DFT results

Task: estimate the vdW-DF2 result for BF3 on an otherwise clean W(110) surface (not dissociated, surface concentration 0.88E14 cm-2).
Answer: d_min(B_ads-W_surf) 2.55 Å